Simulation summary

Formula  Space group  System  Method  True (Cauchy) shear stress when sheared by 1.4% [GPa]  True (Cauchy) shear stress when sheared by 3.5% [GPa]  True (Cauchy) shear stress when sheared by 7% [GPa]  True (Cauchy) shear stress when sheared by 10.5% [GPa]  True (Cauchy) shear stress when sheared by 14% [GPa]  True (Cauchy) shear stress when sheared by 17.5% [GPa]
CdS (cadmium monosulfide)  F-43m  sheared along [1-10] on (111), cell otherwise free to relax  RPBE  0.18  0.44  0.87  1.26  1.61  1.93